1. Ba2NiO4 (I4/mmm): DFT (r2SCAN) formation energy -2.09 eV per atom
2. rhombohedral rubidium sodium strontium chloride Rb₃NaSrCl₆ (R-3c): r²SCAN+rVV10 formation energy -2.41 eV per atom
3. trigonal Au₁₈Al₁₇PS₃₆ (P-3m1): B3LYP formation energy -0.87 eV per atom
4. KY2SbTe2 (P-3m1): r²SCAN+rVV10 formation energy -1.57 eV per atom
5. rhombohedral thallium lanthanum oxide TlLaO₂ (R-3m): DFT (r2SCAN) formation energy -2.44 eV per atom
6. cubic Mg₃Ga₈Al₂Sn₃P₁₆ (P23): DFT (r2SCAN) formation energy -0.49 eV per atom
7. trigonal cesium iron cobalt arsenide CsFe₆Co₁₄As₆ (P-3m1): DFT (r2SCAN) formation energy -0.05 eV per atom
8. monoclinic thallium niobium oxide Tl₂Nb₄O₁₁ (C2): r²SCAN+rVV10 formation energy -2.58 eV per atom
9. Cu4Pd12S7 (I-43m): DFT (r2SCAN) formation energy -0.17 eV per atom
10. ScHf3Pt4Ge4 (P-43m): DFT (r2SCAN) formation energy -1.06 eV per atom
11. tetragonal magnesium zinc telluride MgZn₄Te₅ (I-4): r²SCAN+rVV10 formation energy -0.62 eV per atom
12. Ba2PdGe2Si (Pmm2): r²SCAN+rVV10 formation energy -0.69 eV per atom
13. YBe2B13 (C2/m): r²SCAN+rVV10 formation energy -0.13 eV per atom
14. trigonal Sc₂Zr₃PbB₈Bi (P3m1): DFT (r2SCAN) formation energy -0.84 eV per atom
15. tetragonal Ba₂SrO(O₂)₂ (I4/mmm): DFT (r2SCAN) formation energy -2.26 eV per atom
16. monoclinic aluminum uranium tungsten oxide Al₈UW₁₁O₄₈ (P2): DFT (r2SCAN) formation energy -2.62 eV per atom
17. orthorhombic zirconium aluminum telluride Zr₆AlTe (Cmcm): DFT (r2SCAN) formation energy -0.38 eV per atom
18. monoclinic titanium niobium molybdenum oxide TiNb₂MoO₁₀ (P2₁/m): rev-vdW-DF2 formation energy -2.64 eV per atom
19. ScNb3O6 (P6322): HSEsol formation energy -2.94 eV per atom
20. triclinic mercury beryllium oxide HgBeO₂ (P1): r²SCAN+rVV10 formation energy -1.66 eV per atom
21. rhombohedral rubidium lanthanum oxide RbLaO₂ (R-3m): DFT (r2SCAN) formation energy -2.83 eV per atom
22. tetragonal Hf-Ni-Cd-Al compound Hf₁₅Ni₂₉CdAl₁₅ (I-4): DFT (r2SCAN) formation energy -0.60 eV per atom
23. cubic NbCu₃Po₄ (P-43m): r²SCANh formation energy -0.19 eV per atom
24. rhombohedral Ge₄Te₃Se (R3m): HSEsol formation energy -0.08 eV per atom
25. SiTe (R3m): DFT (r2SCAN) formation energy 0.26 eV per atom
26. orthorhombic PdGeO₃ (Pmma): DFT (r2SCAN) formation energy -1.18 eV per atom
27. tetragonal Tl₂TeO₄ (P4₂/mbc): DFT (r2SCAN) formation energy -0.95 eV per atom
28. triclinic KAlAs₂S₅ (P1): DFT (r2SCAN) formation energy -0.75 eV per atom
29. cubic copper aluminum oxide CuAl₅O₈ (P4₃32): DFT (r2SCAN) formation energy -2.91 eV per atom
30. orthorhombic scandium molybdenum oxide ScMoO₃ (Pnma): DFT (r2SCAN) formation energy -2.72 eV per atom
31. orthorhombic Ca₄(CN₂)N₂ (Pnma): hybrid DFT (HSE06) formation energy -0.79 eV per atom
32. tetragonal potassium lanthanum bismuth telluride K₅LaBi₄Te₁₀ (I4₁/a): r²SCAN+rVV10 formation energy -0.91 eV per atom